Simulation summary

With PBE0@PBE, we obtain for SiGe (No. 194) a calculated band gap of 1.60 eV. Experimentally, Si0.5Ge0.5 (alloy, amorphous) has an optical gap of 1.45 eV (film, hydrogenated a-Si,Ge:H, about 50 at.% Ge, glow discharge, Tauc plot).